KGa2F6 (space group No. 216) was studied in G₀W₀@r2SCAN, where its G0W0 band narrowing at the Fermi level (r2SCAN starting point) equals -4 %, its occupied quasiparticle bandwidth from one-shot GW on r2SCAN equals 2.37 eV and its quasiparticle renormalization factor Z at E_F from G₀W₀ on top of r²SCAN equals 0.53.

1T-MoS2 was studied in G₀W₀@r2SCAN, where its G0W0 band narrowing at the Fermi level (r2SCAN starting point) equals 0.00 %, its occupied quasiparticle bandwidth from one-shot GW on r2SCAN equals 7.08 eV and its quasiparticle renormalization factor Z at E_F from G₀W₀ on top of r²SCAN equals 0.67.